Computed values

compound	system	theory	remark	¹¹⁵In NQCC (C_Q) [MHz]	η (EFG)
a-InGaZnO4 cooled at a rate of 270 × 10¹² K/s	In atom (bonded to 5 O; 2.60 Å from the defect) at an O vacancy (charge +2; the missing O was bonded to 2 In and 2 Zn; nearest metals Zn at 1.6 Å, Zn at 1.9 Å, In at 2.5 Å, In at 2.6 Å and Ga at 3.0 Å)	r2SCAN	such values missed their lab check, which had only other elements; a learned potential made the glass; includes a lasting rearrangement of the glass	240	0.78